DFT results

| compound | system | theory | remark | result |
|---|---|---|---|---|
| an α-In2Se3-type monolayer of In2SSe2 (Se-In-S-In-Se from the bottom) | lowest form kept from a search in a 1×1 cell, on the polar form's lattice, space group P3m1 | r2SCAN+rVV10 | not checked against measurements; only roughly relaxed, and may have returned to the polar or another known form | E − E_polar 0.00 meV per 5-atom cell; absolute potential difference between the vacua on its two sides 1.51 V; height difference h between the uppermost and lowermost atomic planes 6.56 Å |
| α-In₂Se₃-structured Ga₂Se₃ single layer | at +4% biaxial strain, in a form with both metals fourfold, on the polar form's lattice | DFT-LDA | not checked against measurements | E − E_polar 34.04 meV per 5-atom cell |
| an α-In2Se3-type monolayer of AlInSe3 (Se-Al-Se-In-Se from the bottom) | the polar form is the one with its fourfold metal below, in a form with sixfold metals and the middle anion off-centre, on the polar form's lattice | DFT-LDA | not checked against measurements | E − E_polar 33.56 meV per 5-atom cell |
| α-In₂Se₃-type monolayer Ga₂SSe₂ (Se-Ga-S-Ga-Se, bottom to top) | in a form with both metals fourfold, on the polar form's lattice | DFT-LDA | not checked against measurements | E − E_polar 88.32 meV per 5-atom cell |
| an α-In2Se3-type monolayer of AlInSSe2 (Se-Al-S-In-Se from the bottom) | the polar form is the one with its fourfold metal below, in a form with sixfold metals and the middle anion centred (AbCaB), on the polar form's lattice | HSE06 on r2SCAN+rVV10 geometries | not checked against measurements | E − E_polar 584.65 meV per 5-atom cell |
| α-In₂Se₃-type Al₂Se₂Te monolayer ordered Se-Al-Se-Al-Te upward | a polar form but with AbBaC stacking, lattice not re-relaxed but taken from the polar form, the one with its fourfold metal below | r2SCAN+rVV10 | not checked against measurements | E − E_polar 7.68 meV per 5-atom cell |
| an α-In2Se3-type monolayer of Ga2S3 | at -4% biaxial strain, in a form with sixfold metals and the middle anion off-centre, on the polar form's lattice | GGA-PBEsol | not checked against measurements | E − E_polar 51.90 meV per 5-atom cell |
| an α-In2Se3-type monolayer of Al2Se3 | in a form with sixfold metals and the middle anion off-centre, on the polar form's lattice | GGA-PBEsol | not checked against measurements | E − E_polar 33.25 meV per 5-atom cell |
| α-In₂Se₃-type Ga₂S₂Se monolayer ordered S-Ga-S-Ga-Se upward | a polar form but with AbBaC stacking, lattice not re-relaxed but taken from the polar form, the one with its fourfold metal below | r2SCAN meta-GGA | not checked against measurements | E − E_polar 7.37 meV per 5-atom cell |